A Ga atom (bonded to 5 O at 1.90 to 2.06 Å) in a-InGaO (In:Ga = 1:5) (defect-free, quenched sample 7) was studied in r²SCAN (remark: such values missed their lab check; a learned potential made the glass), where its quadrupole coupling C_Q of ⁷¹Ga equals 12.9 MHz and its field-gradient asymmetry η equals 0.51. A Ga atom (bonded to 5 O; 3.95 Å from the defect) at an O vacancy with one H 2.2 Å away (charge -1; as H on metal; the missing O was bonded to 2 Ga and 1 Zn; the metals nearest to the vacant site are Ga at 1.6 Å, Ga at 1.7 Å, Zn at 2.4 Å, Ga at 3.0 Å and Ga at 3.1 Å) in a-GaZnO (Ga:Zn = 5:1) was studied in LAK on r2SCAN geometries (remark: such values missed their lab check; a learned potential made the glass; metals trap two of the electrons), where its quadrupole coupling C_Q of ⁷¹Ga equals -20.8 MHz.